{"compound": "P42/mnm CoF2(110) on Pnma SrZnO2(101)", "method": "r2SCAN+rVV10 with HSE06 band edges", "valence band offset Ev(CoF2) − Ev(SrZnO2) [eV]": -0.946, "conduction band offset Ec(CoF2) − Ec(SrZnO2) [eV]": 0.166}
{"compound": "R-3m RbYS2(0001) on Fm-3m GeTe(111)", "method": "r2SCAN+rVV10", "W_sep [J m⁻²]": 0.518, "minimum distance across the interface d_min [Å]": 3.51, "interfacial dipole shift [eV]": -2.73}
{"compound": "In0.5625Ga0.4375As0.125P0.875–GaAs heterointerface, (001) orientation, at the in-plane lattice constant of GaAs", "method": "HSE06 + spin-orbit coupling", "conduction band offset Ec(GaAs) − Ec(In0.5625Ga0.4375As0.125P0.875) [eV]": -0.0519, "valence band offset Ev(In0.5625Ga0.4375As0.125P0.875) − Ev(GaAs) [eV]": -0.318, "theoretical Eg(In0.5625Ga0.4375As0.125P0.875) [eV]": 1.67, "theoretical Eg(GaAs) [eV]": 1.30}
{"compound": "P21/m TiS3(001) on P42/mnm Bi2MgO6(110)", "method": "r2SCAN+rVV10", "W_sep [J m⁻²]": 0.862, "minimum distance across the interface d_min [Å]": 1.57, "interfacial dipole shift [eV]": -2.06}